Computed values

Q: What does r2SCAN give for CrFe2Pd2 (space group I4/mmm) (at 4.5 GPa) (remark: doubtful)?
A: The lowest zone-centre optic mode frequency (negative when imaginary) is 99.59 cm⁻¹.

Task: estimate the PET-OMat-S (machine-learned potential) result for Hf2CoCu (space group Fm-3m).
Answer: lowest zone-centre optic mode frequency (negative when imaginary) 73.48 cm⁻¹